Task: estimate the evGW0@r2SCAN result for hexagonal calcium zirconium selenide (CaZrSe2) in P6_3/mmc, no. 194.
Answer: calculated band gap 0.36 eV

Task: estimate the evGW0@PBEsol result for NaAg3TiS4 in P-43m.
Answer: calculated band gap 2.37 eV